First-principles data

| crystal | symmetry | system | theory | remark | result | expt. |
|---|---|---|---|---|---|---|
| Ga2Al3SI9 | P-1 | - | hybrid DFT (HSE06) | - | computed band gap 3.0 eV | - |
| orthorhombic YNiAl2 | Cmcm | - | DFT (r2SCAN) | - | formation energy -0.7 eV per atom | - |
| orthorhombic SnIrO4 | Cmmm | - | DFT (r2SCAN) | - | bulk modulus 235 GPa | - |
| monoclinic Cs2GaAlSe4 | C2 | - | DFT (r2SCAN) | - | volume 35 Å³ per atom | - |
| rhombohedral CsLiSi2Te3 | R3c | - | DFT (r2SCAN) | - | volume 36 Å³ per atom | - |
| NaTlMg6Se2S6 | Fm-3m | - | DFT (r2SCAN) | - | volume 19 Å³ per atom | - |
| Mg4ZrN4 | P-1 | - | r²SCAN, at 300 K with vibrations | - | volume at 300 K with vibrations by r2SCAN 12.95 Å³ per atom | - |
| Sc2Ga3HO6F | P2/m | - | DFT (r2SCAN) | - | volume 15 Å³ per atom | - |
| tetragonal ZnMnGa4S8 | P-4 | - | hybrid DFT (HSE06) | without scattering by spins | lattice thermal conductivity along a at 300 K by the Boltzmann equation in HSE06 10.49 W/(m K); lattice thermal conductivity along b at 300 K by the Boltzmann equation in HSE06 10.49 W/(m K); lattice thermal conductivity along c at 300 K by the Boltzmann equation in HSE06 14.83 W/(m K); mean lattice thermal conductivity with one isotope of each element at 300 K by the Boltzmann equation in HSE06 12.19 W/(m K); lattice thermal conductivity in its best direction at 300 K by the Boltzmann equation in HSE06 14.83 W/(m K) | - |
| tetragonal LuAsO4 | I4_1/amd | temperature: 300 | Boltzmann equation in PET-MAD, on a structure that the potential relaxed and DFT didn't | - | share of the lattice thermal conductivity that is tunnelling between modes at 300 K by the Boltzmann equation in a learned potential 2.91 %; share of the heat-carrying phonons' scattering that is by four-phonon collisions at 300 K by the Boltzmann equation in a learned potential 4.2 %; free path beyond which half of the heat is carried at 300 K by the Boltzmann equation in a learned potential 48.0 nm; lattice thermal conductivity along a at 300 K by the Boltzmann equation in a learned potential 8.21 W/(m K); lattice thermal conductivity along b at 300 K by the Boltzmann equation in a learned potential 8.21 W/(m K); lattice thermal conductivity along c at 300 K by the Boltzmann equation in a learned potential 12.28 W/(m K) | - |
| BaTa2O6 | C2/m | - | r²SCANh | - | computed band gap 5.4 eV | BaTa2O6 (orthorhombic): band gap = 4.1 eV |
| hexagonal Mg2Ti3AlB12 | P6/mmm | - | DFT (r2SCAN) | - | bulk modulus 206 GPa | - |